Within B3LYP-D4/C-PCM, the aqueous Sn–O cleavage intermediate of Sn(OH)-OSnOH (cluster model for SnO) with HF as the attacking reagent (3 further explicit waters, etchant at 1 mol/L, a path on which the metal first binds the new group; at this point: with the bond whole and a new group other than water on the metal) is found to have a Sn–O(leaving group) distance of 2.204 angstrom, a length of the new Sn-F bond of 2.091 angstrom and an entering group–reaction centre–leaving group bond angle of 86 degrees.

the third transition state in the aqueous cleavage of the Sn-O bond of Sn(OH)3-OZn(OH)(H2O)2 (a cluster model of an oxide of In, Ga, Zn or Sn, such as IGZO or ITO) by HF with H3O⁺ (3 further explicit waters, etchant at 1 mol/L, its parts already together, a path on which the metal first binds the new group; at this point: Sn-O breaks) was studied in B3LYP-D4/C-PCM, where its Sn–O(leaving group) distance equals 2.877 angstrom.